Simulation summary

compound & system & method & O–Si separation averaged over 2 neighbours of the defect's oxygen atom (64-site supercell, single-k-point sampling) [Å] & N–Si separation averaged over 2 neighbours of the defect's nitrogen atom (64-site supercell, single-k-point sampling) [Å] \\
\hline
diamond cubic silicon & defect pair of interstitial O and N at a substitutional site, charge +1, Cs symmetry & PBEsol at r2SCAN's lattice & 1.640 & 1.947 \\